{"formula": "ZnMg4S2SeTe2", "sg": "Cm", "xc": "r2SCAN meta-GGA", "CBM effective mass [m₀]": 0.24}
{"formula": "Pb6S5", "sg": "C2/m", "case": "+1% isotropic strain within the (001) plane", "xc": "mBEEF", "electronic density of states near the Fermi level (within about 0.4 eV) [states/eV per atom]": 0.133}